When H2 adsorbed on OH-terminated amorphous HfO2 (6.7 groups/nm²) with Mo(C6H6)* from Mo(C6H6)2 adsorption (C6H6 given off as the byproduct) (1.19 nm² cell) is calculated with optB88-vdW//r²SCAN+rVV10 (remark: not checked against measurements; one patch of a glass that a learned potential made; the precursor's own reaction is doubtful; the reference surface relaxed to a lower form), the adsorption energy for molecular (undissociated) adsorption, negative if favorable is -0.11 eV.
We ran rev-vdW-DF2//r²SCAN+rVV10 on bis(N,N'-diisopropylacetamidinato)cobalt adsorbed on methylated amorphous SiO2 (a model of SiOCH), with 2.8 Si-CH3 and 1.4 OH per nm² (1.45 nm² cell) (remark: not checked against measurements; one patch of a glass that a learned potential made; the slab may have a lower form) and found that its adsorption energy for molecular (undissociated) adsorption, negative if favorable is -1.04 eV.
We ran optB88-vdW//r²SCAN+rVV10 on bis(cyclopentadienyl)dimethylhafnium adsorbed on a full inhibitor layer of acetylacetone (enol) (bound by Hacac → C5H7O2* + ½ H2; 2.5 per nm²) on bare Ru(0001) (1.57 nm² cell) (remark: not checked against measurements) and found that its adsorption energy for molecular (undissociated) adsorption, negative if favorable is -1.10 eV.
We ran rev-vdW-DF2//r²SCAN+rVV10 on tetrakis(tert-butoxo)hafnium adsorbed on bare amorphous Al2O3 (1.11 nm² cell) (remark: this method missed its lab check on desorption; crowded by its periodic images; one patch of a glass that a learned potential made) and found that its adsorption energy for molecular (undissociated) adsorption, negative if favorable is -3.36 eV.
When tricarbonyl(2,3-dimethylbutadiene)ruthenium adsorbed on TiN(111):NH (one NH in each N site of the next layer to grow) (0.93 nm² cell) is calculated with rev-vdW-DF2//r²SCAN+rVV10 (remark: not checked against measurements), the adsorption energy for molecular (undissociated) adsorption, negative if favorable is -0.55 eV.
When H2O adsorbed on a full inhibitor layer of isopropanol (bound by iPrOH → C3H7O* + ½ H2; 4.0 per nm²) on bare W(110) (1.48 nm² cell) is calculated with optB88-vdW//r²SCAN+rVV10 (remark: r2SCAN+rVV10 missed its lab check on layers' densities and losses; includes a rearrangement of the surface), the adsorption energy for molecular (undissociated) adsorption, negative if favorable is -0.47 eV.
We ran rev-vdW-DF2//r²SCAN+rVV10 on tricarbonyl(1,3-cyclohexadiene)ruthenium adsorbed on a full inhibitor layer of aniline (bound by aniline → C6H6N* + ½ H2; 5.4 per nm²) on bare Cu(111) surface (1.48 nm² cell) (remark: not checked against measurements) and found that its adsorption energy for molecular (undissociated) adsorption, negative if favorable is -0.40 eV.
We ran rev-vdW-DF2//r²SCAN+rVV10 on tetrakis(dimethylamido)hafnium adsorbed on a full inhibitor layer of acetic acid (bound by AcOH → C2H3O2* + H*; 3.2 per nm²), less one molecule per cell, on bare C54 TiSi2(001) surface (1.57 nm² cell) (remark: not checked against measurements; the slab has a lower form) and found that its adsorption energy for molecular (undissociated) adsorption, negative if favorable is -1.96 eV.